Computed values

| Formula | Symmetry | System | Functional | Result |
|---|---|---|---|---|
| InGaPAs | Pmm2 | 3:3 superlattice | GFN1-xTB (tight binding) | G_Hill 25.32 GPa; VRH-averaged elastic modulus E 67.27 GPa; ν_VRH 0.329; empirically estimated Vickers hardness 3.823 GPa; speed of sound (longitudinal, polycrystalline) 4.496 km/s; isotropic aggregate VS 2.272 km/s |
| ZrTaCP | P4/mmm | - | MACE-MPA-0 (machine-learned potential) | G_Hill 97.41 GPa; VRH-averaged elastic modulus E 247.0 GPa; elastic stiffness constant C11 274.6 GPa; elastic stiffness constant C12 182.8 GPa; elastic stiffness constant C13 48.68 GPa; elastic stiffness constant C33 492.5 GPa |
| Hf2ZrCN2 | P3m1 | - | PET-OMat-S (machine-learned potential) | G_Hill 151.4 GPa; VRH-averaged elastic modulus E 372.7 GPa; elastic stiffness constant C11 431.9 GPa; elastic stiffness constant C12 126.7 GPa; elastic stiffness constant C13 139.8 GPa; elastic stiffness constant C33 398.9 GPa |
| BaSrCa2N2Cl2 | R3m | 1:1 superlattice | PET-MAD-S 1.6+D3(BJ) (machine-learned potential) | G_Hill 36.41 GPa; VRH-averaged elastic modulus E 89.42 GPa; elastic stiffness constant C11 102.7 GPa; elastic stiffness constant C12 31.08 GPa; elastic stiffness constant C13 29.72 GPa; elastic stiffness constant C33 107.0 GPa |
| YLuO3 | P3m1 | 1:1 superlattice | MACE-MPA-0 (machine-learned potential) | G_Hill 49.02 GPa; VRH-averaged elastic modulus E 133.1 GPa; ω_max(Γ) of the simulation cell 493.3 1/cm; ν_VRH 0.357; speed of sound (longitudinal, polycrystalline) 5.316 km/s; isotropic aggregate VS 2.506 km/s |
| SrBaHfSnO6 | P4mm | 1:1 superlattice | MACE-MPA-0 (machine-learned potential) | G_Hill 89.56 GPa; VRH-averaged elastic modulus E 223.1 GPa; ω_max(Γ) of the simulation cell 719.7 1/cm; ν_VRH 0.246; speed of sound (longitudinal, polycrystalline) 6.098 km/s; isotropic aggregate VS 3.541 km/s |
| ZrTiTa2W2 | Pmma | 1:1 superlattice | PET-OMAD-S (machine-learned potential) | G_Hill 63.12 GPa; VRH-averaged elastic modulus E 170.1 GPa |
| ordered Ta0.5Nb0.5C | P-3m1 | - | SevenNet-0 (machine-learned potential) | G_Hill 87.34 GPa; VRH-averaged elastic modulus E 239.3 GPa; elastic stiffness constant C11 413.6 GPa; elastic stiffness constant C12 277.9 GPa; elastic stiffness constant C13 235.4 GPa; elastic stiffness constant C33 434.6 GPa |
| LaGdPt2Bi2 | P-4m2 | 1 + 1 superlattice | PET-OMat-S (machine-learned potential) | G_Hill 36.12 GPa; VRH-averaged elastic modulus E 94.47 GPa; ν_VRH 0.308; speed of sound (longitudinal, polycrystalline) 3.398 km/s; isotropic aggregate VS 1.791 km/s; Debye temperature ΘD from the average sound velocity 198.4 K |
| Ti2TaNbMo4 | P2/m | 1:1 superlattice | MACE-MPA-0 (machine-learned potential) | G_Hill 65.02 GPa; VRH-averaged elastic modulus E 177.0 GPa |
| VWSi2C4 | P3m1 | 1:1 superlattice | PET-MAD-S 1.6 (machine-learned potential) | G_Hill 101.9 GPa; VRH-averaged elastic modulus E 266.0 GPa; ω_max(Γ) of the simulation cell 792.1 1/cm; ν_VRH 0.306; speed of sound (longitudinal, polycrystalline) 7.602 km/s; isotropic aggregate VS 4.022 km/s |
| ordered Al0.5Ga0.5P | P-4m2 | 2:2 superlattice | MACE-MPA-0+D3(BJ) (machine-learned potential) | G_Hill 41.88 GPa; VRH-averaged elastic modulus E 109.2 GPa; ν_VRH 0.304; empirically estimated Vickers hardness 6.325 GPa; speed of sound (longitudinal, polycrystalline) 6.752 km/s; isotropic aggregate VS 3.585 km/s |
| Ga6As4BiSb | Pmn2_1 | 2:2 superlattice | MACE-MPA-0 (machine-learned potential) | G_Hill 24.72 GPa; VRH-averaged elastic modulus E 63.80 GPa |
| CoPdPtNi2 | Pm | 1:1 superlattice | EAM (force field) | G_Hill 57.19 GPa; VRH-averaged elastic modulus E 155.9 GPa; ν_VRH 0.363; speed of sound (longitudinal, polycrystalline) 4.589 km/s; isotropic aggregate VS 2.126 km/s; Debye temperature ΘD from the average sound velocity 306.9 K |
| 1T-HfSe2 | P-3m1 | - | LDA | G_Hill 27.95 GPa; VRH-averaged elastic modulus E 66.60 GPa; elastic stiffness constant C11 122.5 GPa; elastic stiffness constant C12 23.40 GPa; elastic stiffness constant C13 7.44 GPa; elastic stiffness constant C33 44.75 GPa |
| Cu2AlInO4 | P3m1 | 1:1 superlattice | MACE-MPA-0 (machine-learned potential) | G_Hill 13.07 GPa; VRH-averaged elastic modulus E 37.73 GPa; elastic stiffness constant C11 153.9 GPa; elastic stiffness constant C12 98.74 GPa; elastic stiffness constant C13 85.96 GPa; elastic stiffness constant C33 155.3 GPa |